DFT results

Formula, Case, Method, Remark, Stable charge across the gap of GaN [e]
Mg on Ga's site near the interface of pseudomorphic Al0.25Ga0.75N on GaN(0001), "4.0 Å into the Al0.25Ga0.75N from interface 1, the Ga face, (0001), of GaN against Al0.25Ga0.75N", TASK, one site in one model; shallow levels aren't counted, -1
oxygen vacancy near the HfO2/GaN(0001) interface, "3.3 Å into amorphous HfO2 from interface 1 (Ga face, (0001), of GaN), site bonded to 4 Hf", TASK, one site in one model; shallow levels aren't counted; the defect moves or rebonds away from this site; a lower structure may be missing, 2